First-principles data

1. Ti2GeN (R-3m): DFT-LDA DOS within ~0.2 eV of E_F 0.649 states/eV per atom, mean magnitude of the group velocity on the Fermi surface 3.934 10⁵ m/s
2. ZrMgN2(110) surface (I4_1/amd, No. 141), 7.9 Å thick film: mTASK CBM depth below vacuum 1.4 eV
3. NbTi2Mg (P4/mmm, No. 123): DFT (PBEsol) enthalpy of formation 0.1 eV per atom
4. CoNbGe(010) surface (Pnma, No. 62), 7.4 Å thick film: DFT (r2SCAN) DOS within ~0.2 eV of E_F 0.949 states/eV per atom
5. ZnScMg2(110) surface (P4mm, No. 99), 17.8 Å thick film: DFT (r2SCAN) specific surface energy 1.0 J m⁻²
6. magnesium orthovanadate (Mg3V2O8) (Cmce, No. 64), W_Mg defect (site 1 of 2), substitution level 1/6: WC total magnetization of the cell 3.986 Bohr magnetons
7. Cd4P7Te (P1, No. 1), close dopant pair: hybrid DFT (HSE06) (remark: doubtful: it includes the strain energy of another functional's geometry) E_int of the pair (< 0 for attraction) -1.695 eV
8. In5Al2Sb7 (P1), neutral Sb-on-In antisite (site 2 of 3), 42-atom cell: hybrid DFT (HSE06) calculated E_gap (HOMO-LUMO) 0.418 eV
9. Cr4V3 (R-3, No. 148), Sn_V defect, substitution level 1/12: DFT (PBEsol) DOS within ~0.4 eV of E_F 0.901 states/eV per atom
10. RhTi5Sb2(101) surface (I4/mcm, No. 140), 11.5 Å thick film: DFT (r2SCAN) specific surface energy 1.6 J m⁻²
11. IrZr2(101) surface (I4/mcm, No. 140), 6.4 Å thick film: DFT (PBEsol) calculated energy gap 0.0 eV; vs measured: bulk IrZr2 (I4/mcm): band gap 0 eV (a metal, no gap)
12. VLaOSe2 (C2/m, No. 12): SOGGA DOS within ~0.4 eV of E_F 0.613 states/eV per atom, spin polarisation near the Fermi level 94.04 %, maximum atom-resolved spin moment 1.921 Bohr magnetons
13. CdCu2SiTe4 (Fmm2, No. 42): PBEsol+D3(BJ) calculated energy gap 0.4 eV
14. Sn5Ni5NbZr4 (R3m, No. 160), Ge_Sn defect (site 5 of 5), substitution level 1/15: r²SCAN+SOC DOS within ~0.4 eV of E_F 0.301 states/eV per atom
15. AlIn6P7 (R3m, No. 160), neutral F_i defect, 42 atoms/cell: r²SCAN+D3(BJ) calculated maximum gap around the Fermi energy 1.309 eV, calculated E_gap (HOMO-LUMO) 0.000 eV
16. Al3GaPd4La2 (C222, No. 21), neutral H_i defect, vs. pure elements, 30 atoms/cell: r²SCAN+SOC (remark: doubtful: it includes the strain energy of another functional's geometry) defect formation enthalpy ΔH_f -0.1 eV
17. MgTi2O4 (I41/amd), Cd substituting for Ti, 1 in 8: hybrid DFT (HSE06) (remark: doubtful: the cell isn't fully relaxed) energy of substitution 3.6 eV
18. CrVTa4C4 (R-3m, No. 166): DFT (r2SCAN) unit-cell parameter a 3.101 Å, lattice parameter c 43.01 Å
19. Pd7Te (Fm-3m, No. 225): DFT (PBEsol) DOS within ~0.4 eV of E_F 1.206 states/eV per atom
20. iridium monoboride (IrB) (Pnma, No. 62), (010) surface plane, 3.8 Å thick film: HSEsol (remark: doubtful: it includes the strain energy of another functional's geometry) specific surface energy 2.7 J m⁻²
21. PrAlH6 (R-3m), (11-20) surface, 9.4 Å film: HSE03 CBM depth below vacuum 3.2 eV
22. TiZr4Hf3N8 (Cm, No. 8), neutral V_Hf defect (site 3 of 3), 48 atoms/cell: DFT (PBEsol) DOS within ~0.4 eV of E_F 0.297 states/eV per atom
23. Mo2SSe2Te (Pmn2_1, No. 31), neutral V_Mo defect (next to 3 S and 3 Se), vs. pure elements, 24 atoms/cell: hybrid DFT (HSE06) (remark: doubtful: it includes the strain energy of another functional's geometry) defect formation enthalpy ΔH_f 5.7 eV
24. MnCoCa3O6 (R-3c, No. 167), neutral V_Co defect, 44 atoms/cell: DFT (r2SCAN) total magnetization of the cell 23 Bohr magnetons, maximum atom-resolved spin moment 2.868 Bohr magnetons